Calculated properties

| compound | space group | case | functional | remark | result |
|---|---|---|---|---|---|
| Hg3Cd3STe5 | Pmmm | on the lattice of Pb3Cd3STe5 | DFT-PBE | doubtful | average DOS within approximately ±0.4 eV of the Fermi level 0.453 states/eV per atom |
| Hf2ZrSi3N8 | P1 | +1% biaxial strain in the (010) plane | DFT-PBEsol | - | mean atomic volume 11.7 A^3/atom |